Simulation summary

## the aqueous equilibrium [Fe(C2H6O7P2)(H2O)4] ⇌ [Fe(C2H5O7P2)(H2O)4]⁻ + H⁺, ligand, in any protonation state: 1-hydroxyethane-1,1-diphosphonate
PBE0-D3(BJ)/SMD//B3LYP-D4 with no outer waters and a literature proton hydration energy results
remark: the same calculation in ωB97M-V/SMD missed its lab check; the method's mean absolute error on like measurements is 4.1 log units
pKa value at 25 °C: 7.2

## aqueous-phase process [In(C4H4O6)(H2O)4]⁺ + H2O → [In(C4H4O6)(OH)(H2O)4] + H⁺, ligand, in any protonation state: L-tartrate
PBE0-D3(BJ)/SMD//B3LYP-D4 with no outer waters and a literature proton hydration energy results
remark: the same calculation in ωB97M-V/SMD missed its lab check; the method's mean absolute error on like measurements is 4.1 log units
pKa value at 25 °C: 3.0

## the aqueous equilibrium [Pb(C6H4O2)(H2O)2] ⇌ [Pb(C6H4O2)(OH)]⁻ + H2O + H⁺, ligand, in any protonation state: catecholate
ωB97M-V/C-PCM//B3LYP-D4 with no outer waters and a literature proton hydration energy results
remark: the same calculation in ωB97M-V/SMD missed its lab check
pKa value at 25 °C: 9.7